Simulation summary

At the r2SCAN level, V2SiO5 in Fddd, #70 shows a shear modulus of 72 GPa and a Young's modulus of 193 GPa.
At the r²SCAN+rVV10 level, Hg2In2Se5 in C2, #5 shows a shear modulus of 15 GPa and a Young's modulus of 39 GPa.
At the r2SCAN level, ZnGeN2 in Pmc2_1, #26 shows a shear modulus of 102 GPa and a Young's modulus of 259 GPa.
According to r²SCAN+rVV10, HfBeGe in P63/mmc has a shear modulus of 115 GPa and a Young's modulus of 274 GPa.
At the r²SCAN+rVV10 level, AgAuGaAlTe4 in I-4, #82 shows a shear modulus of 19 GPa and a Young's modulus of 51 GPa.
According to r2SCAN, orthorhombic MgB12C2 has a shear modulus of 227 GPa and a Young's modulus of 514 GPa.
According to r²SCAN+rVV10, CaAl3(NO2)F12 in C2/m, #12 has a shear modulus of 39 GPa and a Young's modulus of 97 GPa.
According to PBEsol, GaNbN2 in P63/mmc has a shear modulus of 176 GPa and a Young's modulus of 437 GPa.
According to r²SCAN+U, NiVO3 in P-1, #2 has a shear modulus of 92 GPa and a Young's modulus of 239 GPa.